Simulation summary

Compound	Space group	Functional	Result
PbBi2Fe2TiO9	Cmm2	r²SCAN+U shifted to the HSE06 gap	refractive index along the a axis at 589 nm 2.45; refractive index at 589 nm for light polarized along b 2.47; refractive index nc at 589 nm 2.44
Li2AgTcF8	No. 65	r²SCAN shifted to the HSE06 gap	refractive index along the a axis at 589 nm 1.61; refractive index at 589 nm for light polarized along b 2.04; refractive index nc at 589 nm 2.44
ScPaI6	C2/m	r²SCAN+rVV10 shifted to the HSE06 gap	real part of the refractive index at 589 nm with the electric field 55° off the a axis 1.08; principal refractive index at 589 nm (axis inclined 35° to c) 2.33; refractive index at 589 nm for light polarized along b 2.39
Na3Sr2WO6	No. 12	r²SCAN+U shifted to the HSE06 gap	refractive index at 589 nm for light polarized along b 1.92; real part of the refractive index at 589 nm with the electric field 33° off the a axis 1.94; principal refractive index at 589 nm (axis inclined 13° to c) 1.95
Cs2BaI4	No. 12	r²SCAN+rVV10 shifted to the HSE06 gap	real part of the refractive index at 589 nm with the electric field 14° off the a axis 1.84; refractive index at 589 nm for light polarized along b 1.86; principal refractive index at 589 nm (axis inclined 39° to c) 1.87
RaFeO2Br	No. 63	r²SCAN+U shifted to the HSE06 gap	refractive index along the a axis at 589 nm 1.95; refractive index at 589 nm for light polarized along b 1.86; refractive index nc at 589 nm 2.03
MnIn2IO8	No. 65	r²SCAN shifted to the HSE06 gap	refractive index along the a axis at 589 nm 2.16; refractive index at 589 nm for light polarized along b 1.97; refractive index nc at 589 nm 2.10
CaAgBiTe3	P21/m	r²SCAN+rVV10 shifted to the HSE06 gap	refractive index nearly perpendicular to (100) at a wavelength of 589 nm 4.61; refractive index at 589 nm for light polarized along b 5.10; principal refractive index at 589 nm (axis inclined 6° to c) 5.13
C6H15SSb	No. 159	r²SCAN+rVV10 shifted to the HSE06 gap	ordinary refractive index at 589 nm 1.75; refractive index nc at 589 nm 1.82
C10H16N4O7Zn	No. 2	r²SCAN+rVV10 shifted to the HSE06 gap	real part of the refractive index at 589 nm with the electric field 30° off the a axis 1.51; refractive index for 589 nm light polarised at an angle of 50° to the b-axis 1.78; principal refractive index at 589 nm (axis inclined 30° to c) 1.81
Ba2CrO4	No. 62	r²SCAN+U shifted to the HSE06 gap	refractive index along the a axis at 589 nm 2.04; refractive index at 589 nm for light polarized along b 1.98; refractive index nc at 589 nm 1.95
C13H15NO5S	P-1	r²SCAN+rVV10 shifted to the HSE06 gap	principal refractive index at 589 nm (axis inclined 18° to c) 1.57; refractive index for 589 nm light polarised at an angle of 27° to the b-axis 1.81; real part of the refractive index at 589 nm with the electric field 30° off the a axis 2.02